Compound	Symmetry	System	Functional	Remark	⟨σ$_{∥}$⟩ (tension positive) [GPa]
tetragonal zirconium monotelluride	P4/nmm, No. 129	biaxially strained by -2.4% in the (001) plane	optB88-vdW	-	-4.890
orthorhombic Sr$_{2}$CdO$_{3}$	Imm2, No. 44	(001) plane strained biaxially by +2.4%, remaining dimensions unchanged	DFT (PBEsol)	-	4.673
orthorhombic plumbous oxide	Pnma, No. 62	biaxially strained by -3% in the (100) plane	r2SCAN+rVV10	doubtful	-2.654
tetragonal MgCd$_{4}$O$_{5}$	I4/m, No. 87	(100) plane strained biaxially by +2%, remaining dimensions unchanged	DFT (r2SCAN)	-	5.971
orthorhombic Ag$_{2}$AsS$_{3}$	Imm2, No. 44	biaxially strained by -3% in the (100) plane	DFT-LDA	-	-2.775
cubic barium fluosilicate	Fm$\bar{3}$m, No. 225	biaxially strained by +4.5% in the (001) plane	DFT (PBEsol)	-	3.885
Y3Rh2Ag	P4/mmm	-1.5% biaxial strain in the (001) plane	WC	-	-2.296
pyrochlore scandium pyrosilicate	Fd$\bar{3}$m, No. 227	biaxially strained by -3% in the (111) plane	DFT (r2SCAN)	-	-16.91
monoclinic scandium orthoaluminate	P2$_{1}$/m, No. 11	(100) plane strained biaxially by +3%, remaining dimensions unchanged	DFT (PBEsol)	-	9.671
AgAuSn8	C222	+2% biaxial strain in the (100) plane	DFT (r2SCAN)	-	1.681
monoclinic Ba$_{2}$ReH$_{7}$	Cm, No. 8	biaxially strained by -1.6% in the (001) plane	PET-OMat-S (machine-learned potential)	-	-1.223
antifluorite dilithium oxide	-	biaxially strained by +2.4% in the (110) plane	r2SCAN-L	doubtful: the result may have an error that comes from the set-up or the analysis	4.859
tetragonal Si$_{5}$C$_{3}$Ge$_{2}$	I$\bar{4}$m2, No. 119	(001) plane strained biaxially by +1.6%, remaining dimensions unchanged	HISS	-	5.788
Sn4SSeTe2	R3m	+2.4% biaxial strain in the (11-20) plane	DFT (PBEsol)	-	1.615
tetragonal Hf$_{4}$SnPbAs$_{6}$	I$\bar{4}$2m, No. 121	biaxially strained by +1.6% in the (100) plane	DFT (r2SCAN)	-	3.695
rhombohedral NaH$_{3}$N$_{3}$C$_{3}$O$_{3}$Cl	R3m, No. 160	biaxially strained by -1.5% in the (0001) plane	DFT-LDA	-	-1.169